SrCa4Mg2 (Cmmm) by DFT-r2SCAN → average Bader charge of Sr 1.13 e, average Bader charge of Mg -1.54 e
Au2In3Ga9 (Immm) by DFT-r2SCAN → computed SOC-corrected band gap 0.00 eV
Ca5MnN5 (Pbcm) by r²SCAN shifted to the HSE06 gap → computed energy difference ΔE (absorption onset minus band gap) 0.15 eV, direct absorption edge (α = 10 μm⁻¹) 2.53 eV, 589 nm absorption coefficient due to k-conserving transitions 0.00 per μm, photovoltaic efficiency limit of a 0.5 μm film from direct optical transitions 14.5 %
RuIr3 (I4/mmm) by DFT-r2SCAN (remark: metallic, and in good metals electrons carry most of the heat) → electronic thermal conductivity κ$_e$ at 300 K estimated using the Wiedemann-Franz law 130 W/mK, Pugh's ratio B/G 1.50, longitudinal sound velocity 5.90 km/s, shear sound velocity 3.51 km/s, mean sound velocity v$_m$ 3.88 km/s, Debye temperature θ$_D$ 479 K, amorphous limit of the lattice thermal conductivity 1.2 W/mK
hexagonal scandium niobium gallium carbide ScNbGaC (P$\bar{6}$m2) by DFT-r2SCAN → 450 nm reflectance 47 %, 550 nm reflectance 50 %, 633 nm reflectance 55 %, 650 nm reflectance 56 %
Pr3Ni4Ge4 (Immm) by DFT-r2SCAN → germanium 4p occupation number per atom 3.1, DOS-weighted average of E − E$_F$ over occupied Ge 4p states -2.79 eV
rhombohedral potassium yttrium tin sulfide K$_3$Y$_3$SnS$_8$ (R$\bar{3}$m) by r²SCAN+rVV10 → average Bader charge of K 0.82 e, average Bader charge of Y 2.04 e, average Bader charge of Sn 1.69 e, average Bader charge of S -1.28 e
orthorhombic bismuth sulfochloride (BiSCl) (Pnma) by r²SCAN shifted to the HSE06 gap + spin-orbit coupling → computed energy difference ΔE (absorption onset minus band gap) 0.27 eV, direct absorption edge (α = 10 μm⁻¹) 2.65 eV, 589 nm absorption coefficient due to k-conserving transitions 0.61 per μm, photovoltaic efficiency limit of a 0.5 μm film from direct optical transitions 18.0 %
Mg3Pd4Si (I4/mmm) by DFT-r2SCAN → K$_0$ 119 GPa
Y12Ni6Ag (Im-3) by DFT-r2SCAN → ω$_p$ 1.24 eV, v$_F$,rms 1.31 ×10⁵ m/s, ρ$_0$ × λ 46.9 ×10⁻¹⁶ Ω m², transport spin polarization P$_t$ -8 %
trigonal KCa$_7$Si$_3$O$_{12}$F$_3$ (P31c) by DFT-r2SCAN → energy spacing of the two uppermost valence bands 0.00 eV
monoclinic C$_8$H$_8$INO (P2$_1$/c) by r²SCAN+rVV10 → main component V$_{zz}$ of the EFG tensor at O -15.3 ×10²¹ V/m², η$_Q$(O) 0.30, size of the O NMR quadrupolar coupling C$_Q$ 9.45 MHz, highest nuclear quadrupole resonance frequency of oxygen 2.79 MHz, main component V$_{zz}$ of the EFG tensor at N -6.32 ×10²¹ V/m², η$_Q$(N) 0.47
monoclinic La$_3$Fe$_4$CmO$_{12}$ (Pm) by r²SCAN+U → average Bader charge of La 2.15 e, average Bader charge of Fe 1.89 e, average QTAIM charge on Cm 2.13 e, average Bader charge of O -1.34 e
tetragonal Cr-Ga compound CrGa$_2$ (P4/mmm) by DFT-r2SCAN → ε$_2$ at 0.5 eV excluding the intraband (Drude) term 15, ε$_2$ at 0.75 eV excluding the intraband (Drude) term 8.1, ε$_2$ at 1 eV excluding the intraband (Drude) term 8.8, ε$_2$ at 1.25 eV excluding the intraband (Drude) term 9.1, ε$_2$ at 1.5 eV excluding the intraband (Drude) term 8.7, ε$_2$ at 2 eV excluding the intraband (Drude) term 21
triclinic magnesium phosphate (Mg$_3$(PO$_4$)$_2$) (P$\bar{1}$) by DFT-r2SCAN → shortest P–O bond length 1.52 Å, shortest Mg–O bond length 1.95 Å
tetragonal calcium scandium arsenide CaScAs (I4/mmm) by DFT-r2SCAN → ε$_2$ at 3 eV excluding the intraband (Drude) term 10, ε$_2$ at 5 eV excluding the intraband (Drude) term 8.8